{"formula": "CSc3Si", "sg": "#221", "case": "indium substituting for silicon, In doping level: 25%", "xc": "revTPSS", "density of states within about 0.4 eV of the Fermi level [states/eV per atom]": 0.366}
{"formula": "InOY3", "sg": "#221", "xc": "N12", "density of states within about 0.4 eV of the Fermi level [states/eV per atom]": 0.615}